r2SCAN gives ordered ScSe₀.₂Te₀.₈ in R3̄m a bulk modulus B of 70 GPa.

r2SCAN predicts that AlCo₂Cu₂PbTi₂ in P4̄m2 has a DOS within ~0.2 eV of EF of 0.575 states/eV per atom.

DD-RSH-CAM predicts that MgSe₂Te₄Zn₅ in P3m1 ((0001) in-plane biaxial strain of -2.4%) has a calculated minimum direct energy gap of 1.818 eV.

optB86b-vdW predicts that CdIn₄La₄Mg₄Zn₃ in P4̄3m has a calculated bandgap energy of 0.00 eV.